Simulation summary

DFT (PBEsol) predicts that B2 CaPd (compare: elements) has a V_PBEsol of 20.85 Å^3/atom and an E_f (PBEsol) of -0.616 eV atom⁻¹.
DFT (PBEsol) predicts that tetragonal MgAg4 (space group I4/m) (compare: elements) has a V_PBEsol of 16.91 Å^3/atom and an E_f (PBEsol) of -0.142 eV atom⁻¹.